{"formula": "diamond cubic Si", "sg": "Fd-3m", "case": "C on Si's site next to interstitial N, charge 0, C1 symmetry, local vibrational mode: the 3rd highest of 5, mainly a stretch of Si-C", "xc": "RPBE at r2SCAN's lattice", "harmonic wavenumber (64-site cell, one k-point) [cm-1]": 658}
{"formula": "α-cristobalite SiO2(101) with 4.9 single silanols per nm²", "case": "band of the Si-O stretch of OH bonded to Si (mixed with the bend of OH bonded to Si; motion of the slab's own bonds; 3 modes per cell) at the reacting site before the step O-H* + SiMe2(NMe2)2 → O-SiMe2(NMe2)* + HNMe2, 1.6 nm² cell", "xc": "r2SCAN+rVV10", "remark": "such values missed their lab check in r2SCAN+rVV10", "harmonic wavenumber (intensity-weighted mean) [cm-1]": 906, "harmonic wavenumber with D in place of H [cm-1]": 904}